According to r²SCAN-L, neutral V_Ru in tetragonal ScZrRuAg (P4mm, #99) (vs. pure elements, 32 atoms/cell) (remark: doubtful: it includes the strain energy of another functional's geometry) has an E_f of 1.98 eV.
At the r2SCAN level, Pd7InSb2As2 (C2/m) shows an atomic volume of 19.4 Å³/atom.